First-principles data

formula  symmetry  system  method  remark  result
orthorhombic Cd$_{3}$S$_{2}$Se  Immm, #71  neutral interstitial hydrogen, periodic cell with 30 atoms  DFT-PBEsol  -  density of states within about 0.4 eV of the Fermi level 0.066 states/eV per atom
tetragonal TaMo$_{4}$  I4/mmm, #139  tungsten substituting for molybdenum (8-fold site), sublattice concentration 1/20  r2SCAN+rVV10  -  substitution energy 0.0 eV
WMoRhAl5  P4/mmm, #123  Cd(Al) center (next to 6 Al, 2 Mo, 2 Rh and 2 W), 1 in 20  r2SCAN+SOC  -  density of states within about 0.4 eV of the Fermi level 0.615 states/eV per atom
Ta2IrAl3  P63/mmc  (10-10) surface, 8.9 Å film  DFT-HSE06  -  calculated band gap 0.0 eV
trigonal TiMo$_{3}$S$_{2}$Te$_{6}$  P3m1, #156  bismuth substituting for tellurium (site 1 of 6), sublattice concentration 1/24  MACE-MPA-0 (machine-learned potential)  doubtful: it includes the strain energy of another functional's geometry  substitution energy 0.8 eV
δ-FeAl$_{3}$Si$_{2}$  Pbcn, #60  zinc substituting for iron, sublattice concentration 1/4  DFT-r2SCAN  -  substitution energy 2.9 eV
cubic Zr$_{3}$V$_{3}$C  Fd-3m, #227  molybdenum substituting for vanadium (site 1 of 2), sublattice concentration 1/12  DFT-r2SCAN  -  lattice constant a 12.23 Å; mean distance from the doped site to its 6 nearest neighbours 2.610 Å; change in volume per atom 0.451 %
ZrTi7C4  Pm  -  SOGGA  -  density of states within about 0.4 eV of the Fermi level 0.641 states/eV per atom
orthorhombic Mg$_{2}$C$_{3}$ (001) surface  Pnnm, #58  film thickness 9.3 Å  DFT-r2SCAN  -  surface energy 1.1 J/m²
orthorhombic VNbO$_{4}$  Pmma, #51  tantalum substituting for niobium, sublattice concentration 1/4  DFT-PBEsol  doubtful: the moment doesn't fit the electron count, so bands are partly filled on this k-mesh  density of states within about 0.4 eV of the Fermi level 0.325 states/eV per atom; spin polarisation near the Fermi level 65.66 %; net spin moment of the cell 7.853 μB; largest spin moment on one atom 1.269 μB
trigonal NiAuSnSb (11-20) surface  P3m1, #156  film thickness 6.2 Å  DFT-r2SCAN  -  density of states within about 0.2 eV of the Fermi level 0.639 states/eV per atom
monoclinic HfVS$_{2}$Te$_{2}$  P2/m, #10  arsenic substituting for tellurium, sublattice concentration 1/8  rVV10  -  substitution energy 0.7 eV
Ni4Au2Sn7  C2/m  (001) surface, 8.2 Å film  vdW-DF2  doubtful: it includes the strain energy of another functional's geometry  surface energy 0.5 J/m²
tetragonal Zn$_{2}$Ga  I4/mmm, #139  germanium substituting for gallium, sublattice concentration 1/9  DFT-r2SCAN  doubtful: the cells may differ in a second way, such as a distortion that only some of them made, so their differences needn't come from the stated change  substitution energy 0.5 eV
orthorhombic Y$_{3}$Ni$_{2}$Si$_{2}$ (010) surface  Immm, #71  film thickness 10.1 Å  HISS  -  density of states within about 0.2 eV of the Fermi level 0.601 states/eV per atom
monoclinic FrAsH (010) surface  C2/m, #12  film thickness 5.7 Å  DFT-HSE06  -  ionization potential 2.0 eV
monoclinic InGa$_{5}$N$_{2}$As$_{4}$  Pm, #6  bismuth substituting for arsenic (site 3 of 4), sublattice concentration 1/8  DFT-PBEsol  -  substitution energy 1.3 eV
monoclinic Ba$_{2}$AgCu  P2$_{1}$/m, #11  -  DFT-PBEsol  -  formation energy -0.1 eV per atom
monoclinic Mg$_{3}$Nb$_{2}$O$_{7}$F  Cm, #8  two solute atoms far from each other  DFT-r2SCAN  -  net spin moment of the cell 1.998 μB; largest spin moment on one atom 0.675 μB
monoclinic MgAu$_{5}$Ag$_{2}$  C2/m, #12  neutral silver-on-magnesium antisite, 32-atom supercell, elemental reference states  DFT-HSE06  doubtful: it includes the strain energy of another functional's geometry  formation energy 1.4 eV
orthorhombic MgTe$_{2}$ (010) surface  Pnnm, #58  film thickness 10.6 Å  PET-OMAD-S (machine-learned potential)  -  surface energy 0.3 J/m²
Tl4ZrTe4  C2/m  -  DFT-PBEsol  -  formation energy -0.4 eV per atom
tetragonal MoSi  P4/nmm, #129  neutral molybdenum-site vacancy, periodic cell with 32 atoms  DFT-r2SCAN  -  density of states within about 0.4 eV of the Fermi level 0.379 states/eV per atom
Heusler YAu2In  Fm-3m  (110) surface, 7.3 Å film  DFT-r2SCAN  -  mean distance to the nearest neighbour 2.972 Å; distance between the film's outermost nuclei 5.114 Å; shortest distance between two atoms 2.953 Å